We ran r2SCAN+U on CrSb(SeO3)4 (P21/c, no. 14) and found that its average QTAIM charge of Cr is 1.95 e, its average QTAIM charge of Sb is 3.12 e, its average QTAIM charge of Se is 2.12 e and its average QTAIM charge of O is -1.13 e.
We ran r2SCAN+U on PbCo2(HPO3)3 (Cm, no. 8) and found that its elastic tensor component C46 is -4.7 GPa.
When Mg8Pt (I4/mmm, no. 139) is calculated with r2SCAN, the bare Drude plasma energy is 6.02 eV, the minimum principal-axis bare plasma energy ħω_p,min is 5.76 eV, the lowest plasmon energy ħω_pl is 11.55 eV, the plasmonic figure of merit −ε′/ε″ at 633 nm is 1.2, the percentage of solar radiation absorbed by an opaque slab is 20 % and the luminous transmittance of a 10 nm thick film is 19 %.
When K2MoAs2O9 (P21/c, no. 14) is calculated with r2SCAN, the E_hull is 0.0 meV/atom, the atomization energy per atom is 4.57 eV atom⁻¹ and the calculated density is 3.49 g/cm3.
When Ta2Rh3Zn (P-3m1, no. 164) is calculated with r2SCAN, the DOS(EF) is 0.58 per eV per atom.
When Rb2LiSn4 (P-1, no. 2) is calculated with r2SCAN, the average atomic basin volume of rubidium from Bader analysis is 33.6 Å3, the average atomic basin volume of lithium from Bader analysis is 4.5 Å3 and the average atomic basin volume of tin from Bader analysis is 45.7 Å3.
We ran r2SCAN on Gd3Ni2Rh2Si4 (Immm, no. 71) and found that its enthalpy of formation is -0.98 eV atom⁻¹.
When Rb2BaSnTe4 (I-42m) is calculated with r2SCAN+rVV10, the average atomic basin volume of rubidium from Bader analysis is 28.4 Å3, the average atomic basin volume of barium from Bader analysis is 30.8 Å3, the average atomic basin volume of tin from Bader analysis is 25.3 Å3 and the average atomic basin volume of tellurium from Bader analysis is 50.0 Å3.
We ran r2SCAN on SrGeO2S (Cmcm, no. 63) and found that its elastic tensor component C44 is 35.9 GPa, its elastic tensor component C55 is 9.8 GPa and its elastic tensor component C66 is 21.1 GPa.
We ran r2SCAN on VCoGe (Pnma, no. 62) and found that its intraband plasma frequency is 0.66 eV, its Fermi velocity vF (rms) is 1.14 ×10⁵ m/s, its ρλ is 143 ×10⁻¹⁶ Ω m², its lowest plasma frequency ωp is 0.45 eV, its maximum plasma frequency is 0.78 eV and its ρλ product along the best axis is 111 ×10⁻¹⁶ Ω m².
When CaAgAu (Imm2, no. 44) is calculated with r2SCAN, the distance between the nearest silver and gold atoms is 2.72 Å, the distance between the nearest calcium and gold atoms is 3.18 Å and the distance between the nearest calcium and silver atoms is 3.20 Å.
We ran r2SCAN on Zr3RuIr2Ga3 (P-62m, no. 189) and found that its electric field gradient Vzz at Zr is -3.55 ×10²¹ V/m², its EFG asymmetry parameter η at the Zr site is 0.76, its Zr quadrupolar coupling constant CQ (absolute value) is 15.1 MHz, its frequency of the uppermost Zr NQR line is 4.15 MHz, its electric field gradient Vzz at Ru is 15.9 ×10²¹ V/m² and its EFG asymmetry parameter η at the Ru site is 0.00.
We ran r2SCAN on MnCoZn (P3m1) and found that its volume-normalised absorption cross-section of a small spherical particle in water over 400–700 nm is 18 μm²/μm³ and its volume-normalised absorption cross-section of a small spherical particle in water over 700–1350 nm is 6.8 μm²/μm³.
When ordered Mg2IrSn0.5Ge0.5 (P-6m2, no. 187) is calculated with r2SCAN, the electric field gradient Vzz at Sn is 33.8 ×10²¹ V/m², the EFG asymmetry parameter η at the Sn site is 0.00, the electric field gradient Vzz at Ge is 15.5 ×10²¹ V/m², the EFG asymmetry parameter η at the Ge site is 0.00, the Ge quadrupolar coupling constant CQ (absolute value) is 73.5 MHz and the frequency of the uppermost Ge NQR line is 12.2 MHz.
We ran r2SCAN+rVV10 on the 119Sn Mössbauer spectrum of Tl2SnTeSe (P21/m) and found that its isomer shift at Sn nuclei (CaSnO3 or SnO2 standard) is 2.84 mm/s, its tin quadrupole splitting Δ is 0.80 mm/s, its electric field gradient Vzz at Sn is -9.62 ×10²¹ V/m² and its EFG asymmetry parameter η at the Sn site is 0.13.
We ran r2SCAN+U on Bi2NiRuO8 (Cmmm, no. 65) and found that its separation of the two highest valence bands in the VBM spin channel is 0.36 eV.
We ran r2SCAN on La2YAg6 (P6/mmm, no. 191) and found that its average atomic basin volume of lanthanum from Bader analysis is 23.1 Å3, its average atomic basin volume of yttrium from Bader analysis is 17.6 Å3 and its average atomic basin volume of silver from Bader analysis is 25.0 Å3.
When C10H9NO5S (P-1, no. 2) is calculated with r2SCAN+rVV10, the B/G is 3.50, the vl is 3.13 km/s, the transverse sound velocity is 1.42 km/s, the vm is 1.61 km/s, the T_Debye is 222 K and the minimum lattice thermal conductivity κ_min is 0.72 W m-1 K-1.
We ran r2SCAN on Rh2PdInB (P4/mmm) and found that its electric field gradient Vzz at Rh is 3.44 ×10²¹ V/m², its EFG asymmetry parameter η at the Rh site is 0.88, its electric field gradient Vzz at Pd is -3.30 ×10²¹ V/m², its EFG asymmetry parameter η at the Pd site is 0.00, its Pd quadrupolar coupling constant CQ (absolute value) is 52.7 MHz and its frequency of the uppermost Pd NQR line is 15.8 MHz.
When Cs2CoTeO6 (C2/m, no. 12) is calculated with r2SCAN+U, the electron effective mass is 8.20 m_e.
We ran r2SCAN on CoPd7 (I4/mmm, no. 139) and found that its distance between the nearest cobalt and palladium atoms is 2.71 Å and its Pd–Pd nearest-neighbor distance is 2.71 Å.
We ran r2SCAN+U on MnRhPuO6 (C2/c, no. 15) and found that its m* of holes at 3° from the c-axis is 1.7 m_e, its mh* (3° from a*) is 3.1 m_e and its m*h,b is 4.3 m_e.
We ran r2SCAN on RaGe7P12 (R-3, no. 148) and found that its average QTAIM charge of Ra is 1.53 e, its average QTAIM charge of Ge is 0.57 e and its average QTAIM charge of P is -0.46 e.
When Ca2NiZn (P21/m, no. 11) is calculated with r2SCAN, the average QTAIM charge of Ca is 1.29 e, the average QTAIM charge of Ni is -1.51 e and the average QTAIM charge of Zn is -1.06 e.